Computed values

[r²SCAN+rVV10] α-cristobalite SiO2(101) with 4.9 single silanols per nm², band of the symmetric Si-O stretch of O bonded to two Si (mixed with the symmetric Si-C stretch of CH3 bonded to Si; motion of the slab's own bonds; one mode per cell) at the reacting site after the step O-H* + SiMe2(NMe2)2 → O-SiMe2(NMe2)* + HNMe2, 1.6 nm² cell (remark: the product may have lower forms): mean length of the bonds involved in the stretch = 1.627 angstrom, Cartesian force constant of the bonded pair projected onto the bond axis = 25.5 eV/Å²